crystal, space group, case, method, "defect's formation energy in mid-gap, under the growth that favours it [eV]", "interstitial's formation energy in mid-gap, from its element [eV]"
Bi₄Si₃O₁₂, I4̄3d, aluminum in an interstitial position (Alᵢ), "the study of a defect (r2SCAN, against HSE06's band edges)", 3.57, -1.18